DFT results

r2SCAN, against HSE06's band edges predicts that substitutional Cu on the Zn site in AlZnPS (Pmc2_1) has a copper acceptor binding energy relative to the top of the valence band of 1.02 eV and a trap depth of the deepest defect level, relative to the nearest band edge of 1.02 eV.
r2SCAN, against HSE06's band edges predicts that Cu on Zn's site in ZnAlAsS (Pca21) has a copper acceptor binding energy relative to the top of the valence band of 0.97 eV and a trap depth of the deepest defect level, relative to the nearest band edge of 0.97 eV.